Calculated properties

| Formula | Case | Method | Remark | Binding energy of occupied level 9 (counted from the highest, with levels of like energy grouped) [eV] | Binding energy of occupied level 10 (counted from the highest, with levels of like energy grouped) [eV] | Binding energy of occupied level 11 (counted from the highest, with levels of like energy grouped) [eV] |
|---|---|---|---|---|---|---|
| gaseous BF2(NH2) | name: aminodifluoroborane | G0W0@ωB97X-D3(BJ)//ωB97X-D3(BJ) | not checked against measurements | 28.4 | 37.5 | 38.3 |